DFT results

low-density amorphous structure of InGaZnO4 at 5.53 grams per cubic centimetre, Zn atom (bonded to 4 O; 2.53 Å from the defect) at interstitial H (charge -1; as a hydroxyl; nearest metals Ga at 2.4 Å, Ga at 2.5 Å, Zn at 2.5 Å, Zn at 2.7 Å and In at 2.9 Å); r2SCAN (remark: not checked against measurements; a learned potential made the glass; metals trap two of the electrons, and in HSE06 such forms are almost never as stable as charge +1; includes a lasting rearrangement of the glass; without the cell's charged background, about 0.2 eV higher per unit of positive charge; with the core hole its sign may differ); initial-state Zn 1s core-level binding energy shift relative to the Zn average in the defect-free film -0.29 eV; defect-induced initial-state shift in the Zn 1s binding energy of the same atom 0.34 eV